Calculated properties

1. lone S ad-atom on Cu(111): transition-state theory on r2SCAN+rVV10 (remark: this method missed its lab check on barriers; only a scale, as the barrier is under 3 kT) rate per path of hopping in the easiest direction (400 °C) 2.9e+11 s⁻¹
2. isolated W adatom on one Au layer pseudomorphic with Ru(0001): transition-state theory on r2SCAN+rVV10 (remark: not checked against measurements; the adatom is metastable, as it's lower once it enters or rearranges the surface; functionals disagree on its spin; the added element's arrangement is assumed) rate per path of hopping in the easiest direction (25 °C) 1.5e+10 s⁻¹, rate per path of hopping in the easiest direction (100 °C) 4.1e+10 s⁻¹